Compound; Symmetry; Method; Remark; Heat of formation [eV per atom]; measured
Mg₃Zn₃S₂Se₄; Cm; vdW-DF2; -; -1.2; -
Lu₂CrO₆; I-42m; r²SCAN; -; -3.0; -
ordered Ba₀.₂₅Ca₀.₇₅Ge₂; R32; HSE; -; -0.4; -
SbAsP₆; R3; BLYP+D3(BJ)+SOC; -; 0.1; -
Cu₂HgSiSSe₃; Cm; PET-OMat-S (machine-learned potential); -; -0.3; -
SrMgCu₂Zn₂; P-3m1; HSE; -; -0.2; -
HfPd₃Zn₂; P4/mmm; optB86b-vdW; doubtful: it includes the strain energy of another functional's geometry; -0.6; -
RuSi₂; I4/mcm; RPA@r2SCAN; -; -0.2; RuSi2 (phase not stated): formation enthalpy = -16 kcal/mol (298 K)
Sc₃SiC; Pm-3m; GGA-PBEsol; -; -0.8; -
WTaGeSi₃; Amm2; r²SCAN; -; -0.2; -
Rb₄RuO₄; C2/m; SCAN+rVV10; doubtful: it includes the strain energy of another functional's geometry; -1.4; -
Pt3TeS5; Cm; vdW-DF-C09; -; -0.5; -
Al₃P₂As; Imm2; GGA-PBEsol; -; -0.5; -
Be₂PN₃; Cmc2₁; optB86b-vdW; doubtful: it includes the strain energy of another functional's geometry; -1.2; -
RbLiSe; P-6m2; HSE; doubtful: it includes the strain energy of another functional's geometry; -1.2; -
CaPdGa₂Si; I4mm; DFT-LDA; -; -0.6; -
In3ScAl2Sb6; Pmm2; N12; -; 0.0; -
Mo₃Ta₂NbC₆; P-3m1; r²SCAN; -; -0.3; -
MnNi₅Sn₂N₂; I4/mmm; HSE; -; -0.1; -
Co₂AlSi₃; Pn-3m; DFT-LDA; -; -0.6; -
Hf₂PtPd; P4/mmm; HSE; doubtful: it includes the strain energy of another functional's geometry; -0.9; -
SnCSi6; P-42m; r²SCAN; -; 0.3; -
CsRbHOF; Cm; GGA-PBEsol; -; -1.8; -
PbCdSn₂S₄; P2/m; GGA-PBEsol; -; -0.5; -
Cd5HgS4Se2; C2; r2SCAN+D3(BJ); -; -0.7; -
BaSrCdAs₂; Cmc2₁; r2SCAN+D3(BJ)-ATM; -; -1.2; -
CuPSe; Pmn2₁; revTPSS; doubtful: it includes the strain energy of another functional's geometry; 0.0; -
Ba₂Ir₂RhAuB₄; C222; rev-vdW-DF2; -; -0.3; -
Ga4InSb5; Imm2; LAK; doubtful: it includes the strain energy of another functional's geometry; -0.3; -
Ba2PdGe; Amm2; SCAN+rVV10; doubtful: it includes the strain energy of another functional's geometry; -0.7; -
MnAs₄; P-1; r²SCAN; -; -0.1; -
Rb₂PdH₆; Fm-3m; MACE-MPA-0 (machine-learned potential); -; -0.3; -